{"formula": "ReMo₃Te₈", "sg": "Pmm2", "case": "neutral point defect Mo_Te (site 4 of 4), 24-atom cell, from the pure elements", "xc": "PET-OMat-S (machine-learned potential)", "remark": "doubtful: it includes the strain energy of another functional's geometry", "energy of formation [eV]": 4.0}
{"formula": "CaCrO4", "sg": "I41/amd", "case": "(110) surface, 5.2 Å film", "xc": "WC", "remark": "doubtful", "specific surface energy [J m-2]": 0.5}